DFT results

r²SCAN+rVV10 predicts that tetragonal (P42/nmc) Hf0.5Zr0.5O2 with Al on 6.25% of the cation sites and Ta on 6.25% of the cation sites (clamped to the polar phase's (001) plane at +2% biaxial strain, in its own lowest orientation, one quasi-random Hf14Zr14Al2Ta2O64 cell) (remark: the tetragonal cell is distorted, and is tetragonal only on average) has an average bond distance of Ta to its bonded neighbors of 1.998 Å.